First-principles data

compound; system; functional; mean q_B(Ba) [e]; mean q_B(Hf) [e]; mean q_B(O) [e]
polar o-HfO2 with 3.12% of the cations replaced by Ba and 1.56% of the O sites left vacant as compensation; in-plane lattice fixed to the polar phase's (111) plane at +3% biaxial strain, most stable orientation of this phase, one Hf31BaO63 special quasirandom structure; r2SCAN+rVV10; 1.54; 2.73; -1.37